Calculated properties

α-cristobalite SiO$_{2}$(101) slab bearing 4.9 single silanols (≡Si-OH) per square nanometer of surface, band of the Si-O stretch of O bonded to Hf and Si (mixed with the Hf-O stretch of O bonded to Hf and Si; one mode per cell) at the reacting site after the step O-HfI3* + H2S → O-HfI2(SH)* + HI (earlier: HfI4 binds at O-H and loses I as HI), A$_{cell}$ = 1.6 nm²
functional: rev-vdW-DF2
remark: the product may have lower forms
mean length of the stretching bonds: 1.630 Å